First-principles data

Task: estimate the r²SCAN on r²SCAN+rVV10 geometries result for an F atom (bonded to C; 2.3 Å above the adsorbate-free surface's top heavy atom; one of 3 alike) of intact adsorbed hexafluoroacetylacetone (enol) on clean GaAs(110) slab (coverage 0.74 × 10¹⁴ cm⁻²).
Answer: Bader charge of F (ground state) -0.68 e, Bader charge of F (with the core hole, counting its charge) 0.05 e, adsorbate's gain of Bader electrons with the core hole (which overstates the charge transfer) 0.19 and range of the initial-state F 1s shifts over the like atoms (highest less lowest) 0.19 eV

Task: estimate the PBEsol ΔSCF on r²SCAN+rVV10 geometries result for a C atom (bonded to H, 2 C and Ru, and to W of the surface) of intact adsorbed (2,4-dimethylpentadienyl)(ethylcyclopentadienyl)ruthenium on pristine tungsten (110) substrate (coverage 0.88 × 10¹⁴ cm⁻²) (remark: not checked against measurements; partly dissociated, with a bond stretched by over 18%).
Answer: core-level C 1s binding-energy shift (relative to C bonded to H, 2 C and Ru in gaseous Ru(EtCp)(dmpd), 1.43, 1.43 and 2.19 Å from its heavy neighbours, after adding the adsorbate-free surface's work function) -0.12 eV